Simulation summary

gaseous WBr3, name: tungsten tribromide | ωB97X-D3(BJ) | zero-point energy 0.065 eV
Sc at the Σ11 (113)[1-10] symmetric tilt grain boundary of fcc Cu, 0.85 nm² per solute atom | DFT (PBEsol) (remark: the same calculation in r2SCAN missed its lab check) | segregation energy from a substitutional site in bulk Cu (negative if bound) (most stable site) -0.36 eV
rhodium aluminide (RhAl) [Pm-3m], random distribution of Ru on the Rh sublattice, Rh-site fraction 6%, overall site fraction 2.8/100 | DFT (PBEsol) | density 8.21 g/cm³ | volume change from the perfect crystal with as many sites (uncertain by 0.5 points or more) 0.1 %
4H-carborundum, substitutional hafnium on the silicon site (HfSi), 4H polytype, quasi-cubic Si site, charge q = 0, defect density 1 × 10²⁰ cm⁻³ | HSE06 (partly with r2SCAN force constants) + T-matrix and Boltzmann transport (remark: the same calculation in r2SCAN missed its lab check; from a small supercell, whose images affect the defect strongly) | mean phonon-defect scattering rate from the mass change alone (2 THz) 3.2 ns⁻¹ | mean phonon-defect scattering rate from the mass change alone (3 THz) 36 ns⁻¹ | mean phonon-defect scattering rate from the mass change alone (4 THz) 510 ns⁻¹ | mean phonon-defect scattering rate from the mass change alone (6 THz) 140 ns⁻¹ | mean phonon-defect scattering rate from the mass change alone (8 THz) 63 ns⁻¹ | mean phonon-defect scattering rate from the mass change alone (12 THz) 68 ns⁻¹
amorphous Ga2O3, Ga atom (bonded to 5 O; 2.62 Å from the defect) at interstitial H (charge -1; as a hydroxyl; nearest metals Ga at 2.6 Å, Ga at 2.6 Å, Ga at 2.8 Å, Ga at 2.8 Å and Ga at 2.9 Å) | LAK on r2SCAN geometries (remark: such values missed their lab check; a learned potential made the glass; metals trap two of the electrons, and in HSE06 such forms are almost never as stable as charge +1) | quadrupole coupling C_Q of ⁷¹Ga -17.4 MHz
gaseous GeH3(CF3), name: (trifluoromethyl)germane | r2SCAN-D4//ωB97X-D3(BJ) (remark: not checked against measurements; the ion is at best metastable) | adiabatic electron affinity -0.19 eV | anion vertical detachment energy 1.60 eV
H2O adsorbed at a fluorinated α-Al2O3(1-102) surface carrying 8.2 singly coordinated and 8.2 bridging F atoms per nm², associative (non-dissociative) adsorption at 0.82 nm⁻² | HSE06-D3//r2SCAN+rVV10 (remark: not checked against measurements; the surface is metastable, as it has a lower form; a bond of the surface opens) | adsorption energy (negative if bound) -1.82 eV
the gas-phase dissociative electron attachment e⁻ + PtO(OH)2 → PtO(OH) + OH⁻ | r2SCAN-D4//ωB97X-D3(BJ) (remark: not checked against measurements) | thermochemical threshold energy at 0 K 0.71 eV
B–Kr pair (neutral atoms, isolated), lowest-energy state found, with respect to the isolated atoms | scalar-relativistic r2SCAN (remark: not checked against measurements) | interaction energy (0.4 Å apart) 787.3 eV | interaction energy (0.45 Å apart) 571.7 eV | interaction energy (0.5 Å apart) 424.5 eV | interaction energy (0.6 Å apart) 250.3 eV | interaction energy (0.7 Å apart) 158.8 eV | interaction energy (0.8 Å apart) 104.5 eV
amorphous Si3N4 with 4.3 NH2 and 4.3 NH per 100 Å² of surface, inhibitor layer of butanoic acid (bound by nPrCOOH + NH2* → C4H7O2* + NH3), A = 1.16 nm² per cell | rev-vdW-DF2//r2SCAN+rVV10 (remark: r2SCAN+rVV10 missed its lab check on layers' densities and losses; one patch of a glass that a learned potential made; the slab has a lower form) | saturation coverage (until sites run out or further molecules gain over 0.6 eV less than the first) 4.3 molecules per nm²
Cl-terminated Si(100)-(2×1) (one Cl per dimer atom), etch step (*Ge)2(*SiCl)SiCl + HCl(g) → (*Ge)(*SiCl)SiCl2 + *GeH (HCl breaking the Si-Ge back bond; Ge in place of two of the site's Si neighbours), simulation cell of 1.18 nm² | transition-state theory on r2SCAN+rVV10 (remark: this method missed its lab check on barriers) | log10 of the rate of crossing the barrier in s⁻¹ (from the gas at 1 Torr, per free site, 25 °C) -22.4 | log10 of the rate of crossing the barrier in s⁻¹ (from the gas at 1 Torr, per free site, 250 °C) -11.6 | log10 of the rate of crossing the barrier in s⁻¹ (from the gas at 1 Torr, per free site, 600 °C) -5.7 | log10 of the rate constant of crossing the barrier in s⁻¹ (from the adsorbed state, 25 °C) -16.4 | log10 of the rate constant of crossing the barrier in s⁻¹ (from the adsorbed state, 250 °C) -4.7
metallic rhodium (Rh) [Fm-3m], substrate-free layer, 0.76 nm thick, parallel to the (100) plane, 4-atomic-layer-thick film | r2SCAN meta-GGA (remark: not checked against measurements; magnetic here, unlike the bulk, perhaps spuriously) | excess energy over the bulk crystal (0 K) 0.600 eV/atom | excess energy per nominal surface area (0 K) 2.66 J/m²
unimolecular decomposition of MgFCl(g) to MgF(g) and Cl(g) | ωB97M-V//ωB97X-D3(BJ) (remark: not checked against measurements) | bond dissociation energy at 0 K 4.80 eV
gas-phase dissociative ionization e⁻ + In(iPr)2 → In(iPr) + iPr⁺ + 2 e⁻ | ωB97M-V//ωB97X-D3(BJ) (remark: not checked against measurements) | thermochemical threshold energy at 0 K 8.01 eV
bilayer ZrSe2 in antiparallel alignment as it slides from the AbC AcB to the AbC BaC configuration, P⊥ = 1 GPa, sites bottom → top, anions uppercase | rev-vdW-DF2 (remark: not checked against measurements; sensitive to the choice of valence shells) | energy of a shear domain wall (Frenkel-Kontorova model) 0.746 eV/nm | energy of a tensile domain wall (Frenkel-Kontorova model) 1.170 eV/nm | width of a tensile domain wall (Frenkel-Kontorova model) 5.65 nm
fluorine-covered α-cristobalite SiO2(101) at 4.9 F atoms/nm², etch step (*O)SiF3 + HF(g) + NH3(g) → *OH + NH3(g) + SiF4(g) (HF breaking the last Si-O back bond, with NH3 as the proton's relay; once the site has reacted with 2 HF), simulation cell of 1.63 nm² | r2SCAN+rVV10 | change in the cell's outward dipole (after the step, with any gaseous product gone, from the surface before the step) 0.01 e Å
a-In–Ga–Zn–O with cation ratio In:Ga:Zn = 4:1:1, Ga atom (with a share of the trapped electrons; neighbours O at 1.90, 1.92 and 1.97 Å; nearest metal Ga at 2.80 Å; 1.55 Å from the defect) at an O vacancy (charge 0; the missing O was bonded to 2 In and 2 Ga; nearest metals Ga at 1.5 Å, Ga at 1.7 Å, In at 2.3 Å, In at 2.4 Å and Ga at 3.4 Å) | LAK ΔSCF on r2SCAN geometries (remark: not checked against measurements; a learned potential made the glass; the structure isn't a minimum in HSE06) | core-level Ga 2p binding-energy shift (relative to its element's mean in the defect-free film) -0.21 eV
Ga-doped SiGe (F-43m, 3.7×10²⁰ cm⁻³, 1.56% of Si sites substituted), neutral dopants arranged periodically in an ordered alloy, fixed undoped r2SCAN cell, without spin-orbit interaction | r2SCAN meta-GGA (remark: not checked against measurements) | Fermi level below the valence band edge (undoped host with as many holes in jellium) 0.190 eV
the reaction Ir(C2H5)(CO)3* → Ir(CO)3* + C2H5* on Al/Ir-terminated IrAl(110) | harmonic transition-state theory on RPBE//rev-vdW-DF2 | log10 of the forward rate constant in s⁻¹ (200 °C) -0.8 | log10 of the forward rate constant in s⁻¹ (300 °C) 1.5 | log10 of the forward rate constant in s⁻¹ (400 °C) 3.1 | log10 of the backward rate constant in s⁻¹ (300 °C, per site at unit coverages) -0.9
(0001)-oriented graphite, one impact of a neutral 5 eV Ar atom, approach at 60° from perpendicular, extrapolated incoming path passing two first-layer C atoms at 1.62 and 0.99 Å, target temperature 0 K, depth increasing inward from the highest host atom | r2SCAN molecular dynamics (remark: the total energy wasn't well conserved; one trajectory, not a mean) | kinetic energy of the projectile (at 88.4 fs) 3.59 eV | kinetic energy of the projectile (at 104 fs) 3.69 eV | kinetic energy of the projectile (at 119.6 fs) 3.77 eV | kinetic energy of the projectile (at 150.7 fs) 3.82 eV | kinetic energy of the projectile (at 166.3 fs) 3.82 eV
reaction Ni(dmap)2* + H* → Ni(dmap)* + Hdmap* on Ni-terminated δ-Ni2Si(100) (axes b < a < c), Hdmap: 1-dimethylamino-2-propanol, dmap: 1-dimethylamino-2-propoxide | harmonic transition-state theory on optB88-vdW//rev-vdW-DF2 (remark: the same calculation in rev-vdW-DF2 missed its lab check on barriers; a lower path, on which other bonds change too, may exist; only an estimate, as no saddle converged) | log10 of the forward rate constant in s⁻¹ (200 °C, per site at unit coverages) 1.2 | log10 of the forward rate constant in s⁻¹ (300 °C, per site at unit coverages) 3.4 | log10 of the forward rate constant in s⁻¹ (400 °C, per site at unit coverages) 4.9 | log10 of the backward rate constant in s⁻¹ (300 °C, per site at unit coverages) -7.6
yttrium-doped wurtzite Al0.83Sc0.17N (12.5% of cation sites), unstressed single-domain crystal, disorder represented by a single Al34Sc8Y6N48 quasirandom cell | r2SCAN+rVV10 (remark: this method missed its lab check) | piezoelectric constant d33 17.2 pm/V | piezoelectric constant d31 -6.7 pm/V | piezoelectric constant d15 -3.3 pm/V | piezoelectric constant d33,f of a clamped film (along c) 9.88 pm/V
a-In–Ga–Zn–O with cation ratio In:Ga:Zn = 2:1:1, In atom (with a share of the trapped electrons; neighbours O at 2.15, 2.20, 2.31 and 2.42 Å; nearest metal In at 2.81 Å; 1.83 Å from the defect) at an O vacancy (charge 0; the missing O was bonded to 2 In and 2 Zn; nearest metals In at 1.3 Å, In at 1.8 Å, Zn at 2.3 Å, Zn at 2.7 Å and Ga at 3.5 Å) | LAK on r2SCAN geometries (remark: such values missed their lab check, which had only other elements; a learned potential made the glass; includes a lasting rearrangement of the glass) | quadrupole coupling C_Q of ¹¹⁵In -285 MHz | field-gradient asymmetry η 0.57
scandium-doped wurtzite AlN (25% of cation sites), (0001) film, +2% biaxial strain, one Al36Sc12N48 SQS, single-domain | DFT-LDA (remark: not checked against measurements) | elastic constant C11 309 GPa | elastic constant C12 142 GPa | elastic constant C13 134 GPa | elastic constant C33 177 GPa | elastic constant C44 118 GPa
amorphous SiO2 with one OH group to six Si (modelled as Si36O75H6), reaction Si-O + NH3 → Si-NH2 + H-O of one molecule with one Si-O bond, at one 1.63 Å bond picked for a low transition state, with the attacked Si bonded to 4 O, and the leaving O to 2 Si at an angle of 138° to the bond | r2SCAN+rVV10 (remark: this method missed its lab check on reaction energies; the glass is a bond-switching model) | reaction energy (from the free gas and the empty glass, negative if favourable) 0.00 eV
intermediate in the aqueous oxidation of the Si-H bond of Si(OSiH3)(SiH3)(OH)-H (a cluster model of silicon with oxygen) by H2O2, 3 further explicit waters, etchant at 1 mol/L, multistep oxidation; at this point: adduct | ωB97M-V/SMD//B3LYP-D4 | Si-H Wiberg bond order (bond to the leaving group) 0.84 | intrinsic atomic orbital charge on the central Si 1.22 e | intrinsic atomic orbital charge on the leaving H -0.22 e
an adlayer of (CH3)3CN on N-terminated ε-TaN(10-11), 1.96 nm² cell | RPBE//rev-vdW-DF2 (remark: not checked against measurements; a forced packing, past saturation) | mean formation energy per adsorbate (4.1 per nm², against CH4(g), NH3(g) and H2(g)) 3.75 eV
lone iridium atom on a free-standing one-layer 1T-HfS2 membrane with one missing S atom in the top face, adatom site after deposition from below | r2SCAN+rVV10 (remark: the spin state depends on the k-mesh) | Hirshfeld moment of Ir 0.01 μB | net spin moment 1 μB
InGaZnO4 (amorphous, quench rate = 270 K/ps), Ga atom (bonded to 4 O; 2.98 Å from the defect) at interstitial H (charge +1; as a hydroxyl; nearest metals Zn at 2.4 Å, Zn at 2.6 Å, In at 2.7 Å, Ga at 3.0 Å and In at 3.0 Å) | HSE06 on r2SCAN geometries (remark: such values missed their lab check; a learned potential made the glass; includes a lasting rearrangement of the glass) | quadrupole coupling C_Q of ⁷¹Ga -23.2 MHz
wurtzite AlN with Ca on 12.5% of the cation sites and Zr on 12.5% of the cation sites, stress-free, one quasi-random Al36Ca6Zr6N48 cell | r2SCAN+rVV10 | effective coordination number of N 3.6 | mean bond length of N 1.932 Å
CCHCHCHC(ads) on (Al,Ni)-terminated NiAl(110) with O preadsorbed at 8.5 nm⁻², in-plane cell area 0.94 nm² | RPBE//rev-vdW-DF2 (remark: the same calculation in rev-vdW-DF2 missed its lab check on clean surfaces; the layer rearranges into a higher form than its reference, and a lower one may exist) | formation energy (against CH4(g) and H2(g)) 8.42 eV | change in adsorption energy from the clean surface (positive if weaker) 0.64 eV
reaction Sc(CH3NC(CH3)NCH2)(Me-amd)2* → Sc(Me-amd)2* + CH3NC(CH3)NCH2* on Al/Sc-terminated Al3Sc(111), Me-amd: N,N'-dimethylacetamidinate | optB88-vdW//rev-vdW-DF2 (remark: the same calculation in rev-vdW-DF2 missed its lab check; the barrier may be too low, as DFT didn't follow the whole path) | activation barrier from the adsorbed reactant 0.54 eV